DFT results

- trigonal MgLaNi2Ga2 (No. 164): MVS density of states within about 0.2 eV of the Fermi level 0.581 states/eV per atom
- rhombohedral TiNb2Ru4Al (No. 166), biaxially strained by +2% in the (0001) plane: r²SCAN+D3(BJ)-ATM density of states within about 0.2 eV of the Fermi level 0.433 states/eV per atom, energy relative to the unstrained cell 14.74 meV/atom, mean in-plane stress, positive in tension 7.851 GPa
- tetragonal LuIrFeB2 (No. 119): HISS density of states within about 0.2 eV of the Fermi level 0.130 states/eV per atom
- cubic NiRu (No. 221), at the lattice parameters of NiCu: DFT-LDA density of states within about 0.2 eV of the Fermi level 0.916 states/eV per atom, mean Fermi velocity 4.949 10⁵ m/s, largest spin moment on one atom 0.000 μB